Simulation summary

According to PBE0-D3(BJ)/SMD//B3LYP-D4, the aqueous HF/acetic acid etch step that breaks the Si-O bond of the SiO₂ model cluster Si(OH)F₂-OSiH₃ (3 extra explicit H2O, [preassociated etchant] = 1 M, associative mechanism) (remark: this method missed its lab check; the change with temperature is unreliable) has a log10 of the Eyring rate per bond in s⁻¹ (80 °C, 1 mol/L of preassociated etchant) of 5.5. According to DFT-HSE06, interstitial Pt in α-quartz SiO2 (P3221) (net spin 1 μB at charge +1 and 0 μB at charge 0) (remark: such energies were too low in their lab check) has a vertical emission energy if radiative (electron capture at charge +1) of 2.67 eV, a vertical photoionization energy (electron release from charge 0) of 5.96 eV, a vertical emission energy if radiative (hole capture at charge 0) of 1.86 eV and a vertical photoionization energy (hole release from charge +1) of 5.15 eV. At the r²SCAN+rVV10//rev-vdW-DF2 level, the surface reaction N₂H₄(ads) + F(ads) → NH₂NH(ads) + HF(ads) on N-terminated ε-TaN(101̄1) (remark: the same calculation in rev-vdW-DF2 missed its lab check; a reactant or product has no intact minimum) shows an activation barrier from the separately adsorbed reactants of 1.96 eV. According to rev-vdW-DF2, Al* + TaI₅* → AlI* + TaI₄* on Al-terminated Al₃Ta(110) (remark: close to its periodic image, so may depend on the cell's size) has a Ta-I distance in the transition state (breaking bond) of 3.48 Å, a I-Al distance in the transition state (forming bond) of 3.86 Å, a magnitude of the transition state's imaginary frequency (rigid slab) of 33 cm-1, a net Bader charge on the adsorbate in the transition state of -1.96 e and a zero-point correction to the forward barrier of -0.01 eV. At the HSE06-D3(BJ)//r²SCAN+rVV10 level, the etch step (*N)2(*NH)Si(SH) + H2O(g) → (*N)2(*NH)Si(OH) + H2S(g) (H2O replacing SH) on β-Si₃N₄(0001) slab capped with 6.0 NH₂/nm² and 6.0 NH/nm² (1.50 nm² surface cell) shows a theoretical gap of the thin slab with its surface states (before the step) of 4.36 eV, a highest occupied level of the slab (before the step, relative to vacuum) of -5.16 eV, a lowest unoccupied level of the slab (before the step, relative to vacuum) of -0.80 eV, a theoretical gap of the thin slab with its surface states (at the transition state) of 4.24 eV, a theoretical gap of the thin slab with its surface states (after the step, with any gaseous product gone) of 4.39 eV and a highest occupied level of the slab (after the step, with any gaseous product gone, relative to vacuum) of -5.08 eV. At the DD-r²SCAN level, a nearest-neighbor B_Si–Vac_C pair in 4H-SiC (charge-state-specific ground-state geometry) (remark: not checked against measurements) shows a relaxation volume (charge -1, Fermi level at the valence band top) of -6.3 Å³, a relaxation volume (charge -1, Fermi level at the conduction band bottom) of -6.8 Å³, a slope of the formation energy with tensile biaxial strain in the (001) plane (charge -1, Fermi level at the valence band top) of 311 meV/%, a slope of the formation energy with tensile strain under uniaxial stress along [100] (charge -1, Fermi level at the valence band top, minimum over orientations) of 32 meV/% and a slope of the formation energy with tensile strain under uniaxial stress along [100] (charge -1, Fermi level at the valence band top, maximum over orientations) of 249 meV/%. At the RPBE on r²SCAN+rVV10 geometries level, one Ru atom on substrate-free monolayer 1H-MoS₂ with an isolated O_S point defect in the top S sublayer (remark: the same calculation in r2SCAN+rVV10 missed its lab check) shows a binding energy (at its deepest site, against the free atom, positive if bound) of 2.29 eV, an energy relative to the free atom (at the transition state for passing through) of 1.17 eV, an energy relative to an adatom on the pristine sheet (at its deepest site) of -0.03 eV and an energy relative to an adatom on the pristine sheet (at the transition state for passing through) of 3.43 eV. At the rev-vdW-DF2 level, the reaction CH2N* → CH2* + N* on Mo(110) shows a C-N distance in the transition state (breaking bond) of 2.00 Å, a magnitude of the transition state's imaginary frequency (rigid slab) of 518 cm-1, a net Bader charge on the adsorbate in the transition state of -1.44 e and a zero-point correction to the forward barrier of -0.12 eV. According to PBE0-D3(BJ)//ωB97X-D3(BJ), the gas-phase ion-pair formation e⁻ + ZrF(NMe2)2 → ZrF(NMe2)⁺ + NMe2⁻ + e⁻ (remark: not checked against measurements) has a thermochemical threshold energy at 0 K of 9.62 eV. At the B3LYP-D4/C-PCM level, the intermediate in the aqueous cleavage of the Si-O bond of Si(OSiH3)2(CH3)-OSiH3 (a cluster model of a low-k organosilicate) by H2O2 (keeping its O-O bond) (3 further explicit waters, etchant at 1 mol/L, associative path; at this point: adduct) shows a Si-O distance (bond to the leaving group) of 1.709 Å. At the HSE06 (partly with r²SCAN force constants) + T-matrix and Boltzmann transport level, a F_O center in alpha-Al₂O₃ (q = +1, defect density 1×10²⁰ cm⁻³, RTA at 300 K, without phonon-carrier scattering) (remark: the same calculation in r2SCAN missed its lab check on dopants that give free carriers; the defect's scattering is probably a little low) shows a phonon frequency (below which 50% of the heat is carried) of 4.7 THz and a phonon mean free path (below which 50% of the heat is carried) of 55 nm. According to a collision-limit estimate on PBE0-D3(BJ), the gas-phase reaction [ZnF2]2 → 2 ZnF2 (remark: not checked against measurements) has a log10 of an upper bound on the high-pressure rate constant in s⁻¹ (200 °C) of 3.3, a log10 of an upper bound on the high-pressure rate constant in s⁻¹ (300 °C) of 5.6 and a log10 of an upper bound on the high-pressure rate constant in s⁻¹ (400 °C) of 7.2. According to PW6B95-D3(BJ)//ωB97X-D3(BJ), the pre-addition complex of MoO₂I₂ with NH₃ en route to Mo(NH₂O)(OH)I₂ in the gas phase (calculated as a singlet) (remark: not checked against measurements) has an enthalpy at 298 K relative to the separated reactants of -56.0 kJ/mol. According to r²SCAN+rVV10, pristine rutile SnO₂(110) after adsorption of 1.6 HCl/nm² (1.29 nm² surface cell) (remark: sensitive to the slab's thickness) has a shift of the vacuum level from the unmodified surface (against the potential deep in the slab) of -0.03 eV. According to HSE06-D3(BJ)//r²SCAN+rVV10, the reaction O-H* + Si2Cl6 → O-Si(SiCl3)Cl2* + HCl (first ligand exchange; SiCl3 = trichlorosilyl) on amorphous InGaZnO₄ with 6.9 OH/nm² (1.16 nm² surface cell) (remark: r2SCAN+rVV10 missed its lab check on barriers; a barrierless path may exist; one patch of a glass that a learned potential made) has a transition-state energy (relative to the separated reactants) of -1.11 eV and a reverse barrier (from the adsorbed products) of 0.35 eV. According to PBE0-D3(BJ)//ωB97X-D3(BJ), the product complex of the gas-phase oxygen transfer MoO2I2 + CO → MoOI2 + CO2 (calculated as a singlet) (remark: not checked against measurements; spin-contaminated) has an enthalpy at 298 K relative to the separated reactants of 23.4 kJ/mol. According to DFT-PBEsol, titanium-doped Hf₀.₅Zr₀.₅O₂ in the polar Pca2_1 phase, Ti on 3.12% of cation sites (stress-free, one SQS (Zr₁₆Hf₁₅TiO₆₄), homogeneous switching, polar layers become spacers and spacers become polar) (remark: the same calculation in r2SCAN+rVV10 missed its lab check; another path to the same state is lower; real films switch at far lower fields) has an intrinsic coercive field from the path's steepest slope (forward) of 15.6 MV/cm and an intrinsic coercive field from the path's steepest slope (backward) of 15.4 MV/cm. At the ωB97M-V//ωB97X-D3(BJ) level, gaseous HfOI2 (name: diiodooxohafnium) shows a change in the cation's energy on relaxing from the neutral's geometry of -0.69 eV and a change in the anion's energy on relaxing from the neutral's geometry of -0.13 eV. According to LAK on r²SCAN geometries, an O atom (bonded to 2 In and 1 Zn; 2.57 Å from the defect) at interstitial H (charge -1; as H on metal; nearest metals Ga at 1.6 Å, In at 2.5 Å, Zn at 3.3 Å, Zn at 3.3 Å and In at 3.3 Å) in amorphous mixed oxide of indium, gallium and zinc in the atomic proportions 2:2:1 (remark: such values missed their lab check; a learned potential made the glass; usually not the lowest form at this charge) has a quadrupole coupling C_Q of ¹⁷O of 5.79 MHz. According to RPBE-D3//r²SCAN+rVV10, SiMe2Cl2 adsorbed on hydroxylated monoclinic HfO2(-111), with 2.3 terminal OH and 2.3 bridging OH per nm² (adsorbed as the whole molecule, 0.76 per square nanometre) (remark: not checked against measurements; partly dissociated, with a bond stretched by over 18%; at best metastable, as a reacted form is lower in r2SCAN+rVV10) has an adsorption energy (negative if bound) of -0.86 eV. According to optB86b-vdW on r²SCAN geometries, nickel diffusing by the vacancy mechanism in tetragonal molybdenum silicide MoSi₂ (I4/mmm) (substitutional on the Mo site, paired with a Mo vacancy, chemical potentials limited by the elemental phases or spontaneous vacancy formation, competing compounds neglected) (remark: the same calculation in r2SCAN missed its lab check; may not be converged with the cell's size; an upper bound; diffusion in real samples may be far faster) has an activation energy of diffusion with equilibrium vacancies (Mo-rich) of 9.15 eV and an activation energy of diffusion with equilibrium vacancies (Si-rich) of 7.77 eV. According to rev-vdW-DF2, the RuF₅ + AlH₃ → AlH₃F + RuF₄ reaction with all species adsorbed on Al-terminated RuAl(100) (remark: this method puts whole depositions too far uphill) has a reaction energy (each species adsorbed separately) of -2.38 eV. According to r²SCAN+rVV10, an isolated ZnO(0001) slab of 6 cation planes built from the P6_3mc wurtzite phase (bare, faces named by its polarization as cut) (remark: this method missed its lab check; the film left that phase as it relaxed, and what it became depends on the search) has a change from the bulk in the spacing between cation layers 1 and 2 (counted from the polarization's positive face) of -9.1 %, a change from the bulk in the spacing between cation layers 2 and 3 (counted from the polarization's positive face) of -7.0 %, a change from the bulk in the spacing between cation layers 3 and 4 (counted from the polarization's positive face) of -7.7 %, a change from the bulk in the spacing between cation layers 4 and 5 (counted from the polarization's positive face) of -7.1 % and a change from the bulk in the spacing between cation layers 5 and 6 (counted from the polarization's positive face) of -9.0 %. At the DFT-HSE06 level, tetragonal (P42/nmc) HfO2 with La on 12.5% of the cation sites and compensating vacancies on 3.12% of the O sites, with the dopants clustered on neighbouring sites (Hf₂₈La₄O₆₂ periodic cell, no epitaxial constraint, relaxed lattice) (remark: not checked against measurements; the tetragonal cell is distorted, and is tetragonal only on average) shows a theoretical band gap (counting any defect levels) of 5.73 eV. According to ωB97M-V//ωB97X-D3(BJ), the dissociation of gaseous C₆HF₅⁺ into C₆F₅ and H⁺ (parent molecule: pentafluorobenzene) (remark: not checked against measurements) has a dissociation energy at 0 K of 9.14 eV. According to LC-ωPBE-D3(BJ)/SMD//B3LYP-D4 with no outer waters, the aqueous conversion of [Zn(C3H5O3)(H2O)5]⁺ (octahedral, singlet, ligand bound by 1 carboxyl O, protonated at alcohol O) to [Zn(C3H5O3)(H2O)3]⁺ (trigonal bipyramidal, singlet, ligand bound by 1 alcohol OH and 1 carboxyl O, protonated at coordinated alcohol O) (balanced by liquid water; ligand, in any protonation state: L-lactate) (remark: not checked against measurements) has a standard Gibbs energy change at 25 °C of -9.8 kJ/mol. At the LAK + Boltzmann transport with a constant relaxation time level, monoclinic barium rhodium silicide BaRh₂Si₂ (P2₁/c) (r2SCAN-relaxed structure, b < c < a) (remark: the same calculation in r2SCAN missed its lab check on Hall coefficients for a constant mean free path; the mean Hall coefficient's sign depends on the scattering that is assumed; so anisotropic that a polycrystal's value can lie far from the mean) shows an ordinary weak-field Hall coefficient at 295 K (negative if electron-like) (averaged over directions) of -1.64 ×10⁻¹⁰ m³/C. At the rev-vdW-DF2 level, the sublimation 1/2 Al2(C7H13N2)2(Me)4(s) → AlC9H19N2(g) (C7H13N2 has SMILES CC(C)[N-]C1=NCCC1) (molecular solid, space group: P21/c, formula units per primitive cell: 2) (remark: this method missed its lab check on differences between like compounds; this functional's sublimation energies depend on the pseudopotentials) shows a static sublimation energy (no vibrations) of 127.3 kJ/mol and a sublimation enthalpy at 298 K of 120.2 kJ/mol. At the HSE06 on r²SCAN geometries level, an In atom (with a share of the trapped electrons; neighbours O at 2.14, 2.15, 2.20 and 2.34 Å; nearest metal Ga at 2.69 Å; 1.87 Å from the defect) at an O vacancy holding one H (charge -1; as H on metal; the missing O was bonded to 1 In, 1 Ga and 2 Zn; nearest metals Ga at 1.5 Å, In at 1.9 Å, Zn at 2.2 Å, In at 3.0 Å and In at 3.6 Å) in amorphous mixed oxide of indium, gallium and zinc in the atomic proportions 2:1:2 (remark: such values missed their lab check, which had only other elements; a learned potential made the glass; metals trap two of the electrons, and in HSE06 such forms are almost never as stable as charge +1) shows a quadrupole coupling C_Q of ¹¹⁵In of -276 MHz and a field-gradient asymmetry η of 0.68. According to ωB97X-D3(BJ), the gas-phase reaction In(CH₃)₃ + HI → In(CH₃)₂I + CH₄ has a reaction entropy at 298 K and 1 bar of -19.1 J/(mol K) and a zero-point contribution to the reaction enthalpy of 14.6 kJ/mol. At the optB88-vdW//rev-vdW-DF2 level, the reaction Ru(cymene)(chd)* + O* → Ru(cymene)* + cyclo[CH(O)CH2CH2CHCHCH]* on Ru(10-15) (chd: 1,3-cyclohexadiene, cymene: p-cymene) (remark: the same calculation in rev-vdW-DF2 missed its lab check; the barrier may be far too high, as the path may not begin at the reactant's lowest pose) shows an activation barrier from the separately adsorbed reactants of 2.80 eV. At the rev-vdW-DF2 level, the dissociation of adsorbed CHC into adsorbed C2 and H on the Al/Rh-terminated RhAl(110) surface (remark: this method missed its lab check) shows an activation barrier from the adsorbed reactant of 1.20 eV.